1. As1 La1 O4 (I41/amd, No. 141): DFT (PBEsol) static dielectric constant ε_0 11
2. Sc3Au2Zn intermetallic (P4/mmm, No. 123): r2SCAN meta-GGA density of states N(E) averaged over approximately E_F ± 0.2 eV 0.642 states/eV per atom, VRH shear modulus G 44.31 GPa, Young's modulus (Voigt–Reuss–Hill average) 116.1 GPa, C11 142.2 GPa, C12 84.32 GPa, C13 84.13 GPa
3. Ge3 S4 Se4 Si1 (P1, No. 1): DFT (PBEsol) static dielectric constant ε_0 10
4. Mg2 O8 Pb1 Sn1 Zn2 (C2/m, No. 12): r²SCAN+rVV10 (remark: doubtful) directionally averaged hole effective mass (harmonic mean) 3.203 m₀
5. rhenium tin germanide (Re3SnGe2) (P6/mmm, No. 191): r2SCAN meta-GGA atomic volume 18 Å^3/atom
6. Ta5In3 (Cmmm): DFT (PBEsol) (remark: without LO-TO splitting) highest Γ-point phonon frequency 198 cm-1
7. MgZnO2 (P3m1), +2% biaxial strain in the (0001) plane: DFT-LDA total energy per atom referenced to zero strain 3.938 meV/atom, mean in-plane normal stress in the tension-positive convention 2.277 GPa
8. Ba3 O4 S5 Sc2 Zr1 (P1, No. 1): r2SCAN meta-GGA calculated VBM–CBM gap 2.1 eV
9. rubidium scandium chloride (Rb3ScCl6) (R-3, No. 148): PET-OMat-S (machine-learned potential) heat of formation -2.2 eV atom⁻¹
10. magnesium zinc oxide (Mg2ZnO3) (P4/nmm, No. 129), +1.5% [100] uniaxial strain: r2SCAN meta-GGA average lattice thermal conductivity at 300 K 13.36 W/m·K, phonon thermal conductivity κ_ph in the plane normal to c at 300 K 15.07 W/m·K, lattice thermal conductivity parallel to c (300 K) 9.956 W/m·K, average lattice thermal conductivity of the isotopically pure crystal at 300 K 13.70 W/m·K
11. calcium molybdenum indium nitride (Ca2MoInN) (P4/mmm, No. 123): DFT (PBEsol) atomic volume 19 Å^3/atom
12. Br4 Cs1 H2 Rb1 (I422, No. 97): vdW-DF3-opt2 heat of formation -1.3 eV atom⁻¹